First-principles data

When amorphous germanium-tellurium (39 at.% Ge and 61 at.% Te) is calculated with r²SCAN (remark: a learned potential made the glass), the static dielectric constant is 34.0.
We ran r²SCAN on amorphous Si37.1Sr2.4O28.4N32.1 (remark: a learned potential made the glass) and found that its static dielectric constant is 7.16.
When amorphous Sn38Zn25Hf19In18 oxide is calculated with r²SCAN (remark: a learned potential made the glass), the static dielectric constant is 15.6.
When amorphous germanium-antimony-tellurium-selenium (7 at.% Ge, 54 at.% Sb, 25 at.% Te and 14 at.% Se) is calculated with r2SCAN with HSE06's shift (remark: a learned potential made the glass), the refractive index at 1550 nm is 5.266.
We ran r²SCAN on amorphous Hf17Si12.1Ta3.6O67.3 (remark: a learned potential made the glass) and found that its static dielectric constant is 11.5.
When amorphous Sr20Zr20O60 is calculated with r2SCAN+rVV10 (remark: a learned potential made the glass), the density is 4.847 g/cm³, the Young's modulus is 83.2 GPa, the mean coordination of the cations is 6.13, the mean bond length is 2.344 Å and the formation energy is -3.46 eV/atom.
We ran r²SCAN on amorphous Ti25.1Al6.2Si3.1O65.6 (remark: a learned potential made the glass) and found that its static dielectric constant is 20.2.
We ran r2SCAN with HSE06's shift on amorphous Ti20.7Ge11Zr1.7O66.7 (remark: a learned potential made the glass) and found that its calculated Tauc gap is 4.28 eV and its refractive index at 633 nm is 2.104.
We ran r²SCAN on amorphous Hf25.8Ta6.5O67.7 (remark: a learned potential made the glass) and found that its static dielectric constant is 18.9.
When amorphous Si58Al42 oxynitride with 18% N is calculated with r²SCAN (remark: a learned potential made the glass), the static dielectric constant is 6.16.
When a-In-Sn-Zn-Ga-O (cation ratio In:Sn:Zn:Ga = 46:24:20:10) is calculated with r2SCAN with HSE06's shift (remark: a learned potential made the glass), the refractive index at 633 nm is 2.080.
We ran r²SCAN on amorphous Fe60B20Ti10W10 (remark: a learned potential made the glass) and found that its density is 8.553 g/cm³, its mean coordination is 12.1, its mean bond length is 2.530 Å and its formation energy is 0.0343 eV/atom.
We ran r2SCAN+rVV10 on amorphous Al33Hf5.8O61.2 (remark: a learned potential made the glass) and found that its density is 4.466 g/cm³, its Young's modulus is 161 GPa, its mean coordination of the cations is 4.94, its mean bond length is 1.873 Å and its formation energy is -3.30 eV/atom.
When amorphous Al27.3Si4.9Ti3Hf2.7O62.1 is calculated with r2SCAN with HSE06's shift (remark: a learned potential made the glass), the calculated Tauc gap is 3.98 eV and the refractive index at 633 nm is 1.750.
We ran r²SCAN on amorphous Hf20.6Si5.2Al4.5La4.5O65.2 (remark: a learned potential made the glass) and found that its static dielectric constant is 15.6.
When amorphous Si3As3Se4 is calculated with r²SCAN (remark: a learned potential made the glass), the static dielectric constant is 7.16.
We ran r2SCAN+rVV10 on amorphous Si21.2Na11.8Zr6.3O60.8 (remark: a learned potential made the glass) and found that its density is 2.850 g/cm³, its Young's modulus is 59.1 GPa, its mean coordination of the cations is 4.62, its mean bond length is 1.980 Å and its formation energy is -2.95 eV/atom.
When amorphous Si24.7Ca14.1Ba5.3O30.2N25.7 is calculated with r2SCAN with HSE06's shift (remark: a learned potential made the glass), the calculated Tauc gap is 4.42 eV and the refractive index at 633 nm is 1.847.
When amorphous Zr23.7Ga3.4Te6.8O66.1 is calculated with r²SCAN (remark: a learned potential made the glass), the static dielectric constant is 20.8.
We ran r2SCAN with HSE06's shift on amorphous Si13.2Al9.8Sr9.8Zr9.8O32.2N25.3 (remark: a learned potential made the glass) and found that its calculated Tauc gap is 3.79 eV and its refractive index at 633 nm is 1.993.
We ran r2SCAN+rVV10 on amorphous germanium-antimony-selenium (14 at.% Ge, 23 at.% Sb and 63 at.% Se) (remark: a learned potential made the glass) and found that its density is 4.744 g/cm³, its Young's modulus is 16.9 GPa, its mean coordination is 2.55, its mean bond length is 2.519 Å and its formation energy is -0.203 eV/atom.
When amorphous Si20.8Al10.4Y4.7O64.2 is calculated with r²SCAN (remark: a learned potential made the glass), the static dielectric constant is 6.11.
We ran r2SCAN with HSE06's shift on amorphous In15.5Si10.3Al5.5Sn5.5O63.2 (remark: a learned potential made the glass) and found that its calculated Tauc gap is 3.26 eV and its refractive index at 633 nm is 1.860.
When amorphous germanium-silicon-tellurium (10 at.% Ge, 37 at.% Si and 53 at.% Te) is calculated with r2SCAN with HSE06's shift (remark: a learned potential made the glass; this method failed a lab check: Tauc gap, between like materials), the calculated Tauc gap is 1.13 eV.